Compound  Symmetry  Functional  Remark  Result
Cs3MnBr5  I4/mcm  r2SCAN+U+rVV10 shifted to the HSE06 gap  -  static refractive index n(0) 1.72; clamped-ion dielectric permittivity ε(∞) 2.96; real part of the complex refractive index at 589 nm 1.75; birefringence Δn at long wavelengths 0.001; optical birefringence at 589 nm 0.001; constringence 35
ordered MnGa0.5Al0.5  #123  r2SCAN  -  optical absorption per unit volume of a small spherical particle in water between 400 and 700 nm 14 μm²/μm³; optical absorption per unit volume of a small spherical particle in water between 700 and 1350 nm 5.2 μm²/μm³
MgCo2Ga3  #63  r2SCAN + spin-orbit coupling  -  anisotropy constant K 0.076 MJ/m³; E_MAE 0.022 meV per magnetic atom
CuMgPtO4  #74  r2SCAN  elastically unstable  mass per unit volume 7.44 g/cc
Na2PdNpO6  #148  r2SCAN  -  electron density-of-states effective mass 11 m_e; electron effective density of states (Nc) at 300 K 8.5e+20 cm⁻³; gap to the next-higher conduction band in the same spin channel 0.08 eV; hole density-of-states effective mass 43 m_e; NV (300 K) 7e+21 cm⁻³; E(VB) − E(VB−1) in the spin channel of the valence-band maximum 0.13 eV
ZrPd6Te  #123  r2SCAN  -  n(Zr 4d) per atom summed over filled states 2.7; EF-referenced center of mass of the occupied Zr 4d partial DOS -3.24 eV; n(Pd 4d) per atom summed over filled states 9.3; EF-referenced center of mass of the occupied Pd 4d partial DOS -2.93 eV; n(Te 5s) per atom summed over filled states 1.8; EF-referenced center of mass of the occupied Te 5s partial DOS -12.27 eV
Nb2AuAl  P4/mmm  r2SCAN  -  unscreened intraband plasma energy 5.21 eV; unscreened plasma energy (minimum over polarisation directions) 3.89 eV; lowest plasmon frequency 17.13 eV; plasmonic quality factor −ε1/ε2 at 633 nm 0.20; total solar absorptance of an opaque surface 38 %; visible light transmittance of a 10 nm film 26 %
Y2MgMnO6  C2/m  r2SCAN+U  -  n(Y 4d) per atom summed over filled states 1.2; occupied Y 4d band center relative to the valence band maximum -2.58 eV; n(Mn 3d) per atom summed over filled states 4.8; occupied Mn 3d band center relative to the valence band maximum -3.56 eV; n(O 2p) per atom summed over filled states 5.0; occupied O 2p band center relative to the valence band maximum -2.11 eV
YNiRuGa2  #119  r2SCAN  -  ruthenium electric field gradient (Vzz) 1.29 ×10²¹ V/m²; ηQ(Ru) 0.00; Ru quadrupolar coupling magnitude 14.3 MHz; maximum ruthenium nuclear quadrupole resonance (NQR) frequency 4.29 MHz; gallium electric field gradient (Vzz) -5.00 ×10²¹ V/m²; ηQ(Ga) 0.45
NaTlReF6  #163  r2SCAN  -  rhenium electric field gradient (Vzz) 3.77 ×10²¹ V/m²; ηQ(Re) 0.00; Re quadrupolar coupling magnitude 177 MHz; maximum rhenium nuclear quadrupole resonance (NQR) frequency 53.0 MHz; fluorine electric field gradient (Vzz) 10.6 ×10²¹ V/m²; ηQ(F) 0.13
KAg2AsO4  I-42m  r2SCAN  -  potassium electric field gradient (Vzz) -1.41 ×10²¹ V/m²; ηQ(K) 0.00; K quadrupolar coupling magnitude 2.06 MHz; maximum potassium nuclear quadrupole resonance (NQR) frequency 1.03 MHz; silver electric field gradient (Vzz) 12.0 ×10²¹ V/m²; ηQ(Ag) 0.00
Sc2MgPd5  Pbam  r2SCAN  -  optical absorption per unit volume of a small spherical particle in water between 400 and 700 nm 13 μm²/μm³; optical absorption per unit volume of a small spherical particle in water between 700 and 1350 nm 3.7 μm²/μm³